First-principles data

trigonal WMoSTe3 in P3m1 (uniaxial [1-100] strain of +1%) was studied in rVV10, where its total energy per atom referenced to zero strain equals 0.957 meV/atom and its uniaxial stress (+ tensile, − compressive) equals 1.249 GPa.
Within DFT-PBE, orthorhombic TaVCN in Pmm2 is found to have a density of 10.53 g/cm³, a mean NN distance of 2.158 angstrom, a unit cell dimension a of 2.782 angstrom, a b lattice parameter of 2.921 angstrom, a c lattice constant of 10.01 angstrom and an average nearest-neighbor distance at the 6-coordinate V site of 2.144 angstrom.